Simulation summary

According to r2SCAN, hexagonal BaPdAs (P-6m2) has a mean Fermi velocity of 4.847 10⁵ m/s, a shear modulus (Hill average) of 25.55 GPa, a Young's modulus (Hill average) of 67.83 GPa, an elastic constant C11 of 114.5 GPa, an elastic constant C12 of 72.23 GPa and an elastic constant C13 of 34.15 GPa.